Computed values

formula	symmetry	theory	result	expt.
BaLaPt4Ge4	Pm, No. 6	r2SCAN meta-GGA	average Bader charge of Ba 1.29 e; average Bader charge of La 1.68 e; average Bader charge of Pt -1.02 e; average Bader charge of Ge 0.28 e	-
VPtAl2	P4/mmm, No. 123	r2SCAN meta-GGA	absorption cross section per unit volume of a small sphere in water from 400 to 700 nm 15 μm²/μm³; absorption cross section per unit volume of a small sphere in water from 700 to 1350 nm 5.9 μm²/μm³	-
MnPS3	P21/c, No. 14	r2SCAN meta-GGA	separation of the two highest valence bands in the VBM spin channel 0.00 eV	-
La2ZnS4	Pnma, No. 62	r2SCAN+rVV10 shifted to the HSE06 gap	optical absorption edge at 1 μm⁻¹ (direct transitions only) 3.67 eV; calculated absorption edge offset above Eg 0.09 eV; optical absorption edge at 10 μm⁻¹ (direct transitions only) 4.04 eV; direct absorption coefficient at 589 nm 0.00 per μm; maximum theoretical PV efficiency for a 0.5-micrometer-thick absorber (direct absorption only) 0.6 %	-
KPaP2	R-3m, No. 166	r2SCAN+rVV10 shifted to the HSE06 gap	RI at 589 nm (polarization ⊥ c) 4.39; nc(589 nm) 2.98	-
Ba3WN4	Pnma	r2SCAN meta-GGA	average QTAIM atomic volume of Ba 24.9 Å^3; average QTAIM atomic volume of W 12.4 Å^3; average QTAIM atomic volume of N 18.0 Å^3	-
ZnV2Cl6	C2/m, No. 12	r2SCAN+U+rVV10	formation enthalpy -1.5 eV per atom	-
Rh2Ta9S6	P-62m, No. 189	r2SCAN meta-GGA	shear modulus G 52.7 GPa; Young's modulus 140 GPa; Poisson's ratio (μ) 0.33; crystallographic density Dx 10.7 g/cc; incompressibility K 137 GPa; universal anisotropy index A^U 0.24	-
CsK2OI	P4/mmm, No. 123	r2SCAN+rVV10	calculated minimum direct band gap with spin-orbit coupling 0.85 eV	-
Pd2OF2	P1, No. 1	r2SCAN meta-GGA	n(Pd 4d) per atom summed over filled states 8.5; VBM-referenced center of mass of the occupied Pd 4d partial DOS -2.41 eV; n(O 2p) per atom summed over filled states 4.8; VBM-referenced center of mass of the occupied O 2p partial DOS -5.20 eV; n(F 2p) per atom summed over filled states 5.6; VBM-referenced center of mass of the occupied F 2p partial DOS -4.86 eV	-
C12H9BrN4O	P-1, No. 2	r2SCAN+rVV10	Br quadrupolar coupling constant CQ (absolute value) 548 MHz; highest ν_NQR(Br) 274 MHz	-
post-perovskite Fe2O3	-	GW (G₀W₀@r2SCAN)	calculated energy gap 1.6 eV	Fe2O3 (R-3c): band gap = 2.3 eV (approximate)